Calculated properties

Calculations on A15 Mo3Ir with DFT-PBEsol yield a density of 13.22 g cm⁻³, a mean nearest-neighbour distance of 2.543 angstrom, a lattice parameter a of 4.940 angstrom and a ⟨dNN⟩ (Mo site, 14-fold coordination) of 2.870 angstrom. Experimentally, Mo3Ir (Pm-3n) has a = 4.974 Å (A15). Calculations on ZrV2C3 in #139 with DFT-PBEsol yield a density of 6.233 g cm⁻³, a mean nearest-neighbour distance of 2.049 angstrom, a lattice parameter a of 3.081 angstrom, a lattice parameter c of 12.86 angstrom and a ⟨dNN⟩ (V site, 6-fold coordination) of 2.150 angstrom.